Calculations on BaCaMgN2 (P3m1, trigonal) with GGA-PBEsol yield an energy of formation of -0.64 eV per atom.
With r²SCAN, we obtain for monoclinic CoSb2 (P21/c) an energy of formation of -0.09 eV per atom. Measurements on it find a formation enthalpy of -54 kJ/mol (298 K).
Calculations on VClOF6 (Pm, monoclinic) with r2SCAN+D4 yield an energy of formation of -1.91 eV per atom.
Calculations on MgIrAl2 (P42/mnm) with r²SCAN yield an energy of formation of -0.64 eV per atom.
With GGA-PBE, we obtain for ScMnPd6 (Fm-3m, cubic) an energy of formation of -0.52 eV per atom.
With r²SCAN, we obtain for PdSnS (P213, cubic) an energy of formation of -0.54 eV per atom.
With r2SCAN+rVV10, we obtain for ZnGaON (Pmn21) an energy of formation of -1.19 eV per atom.
With r²SCAN, we obtain for La2Ir3Pt (R-3m, rhombohedral) an energy of formation of -0.87 eV per atom.
Calculations on rock-salt MgS (Fm-3m, cubic) with r²SCAN yield an energy of formation of -1.68 eV per atom. In the lab, MgS (Fm-3m) shows a formation enthalpy of -84.39 kcal/mol (298 K).
With r2SCAN+rVV10, we obtain for Na2Li4S3 (Amm2) an energy of formation of -1.39 eV per atom.
Calculations on Li2TlAlS4 (Pmn21) with r2SCAN+rVV10 yield an energy of formation of -1.11 eV per atom.
With r2SCAN+rVV10, we obtain for MgBe2Cl6 (C222, orthorhombic) an energy of formation of -1.82 eV per atom.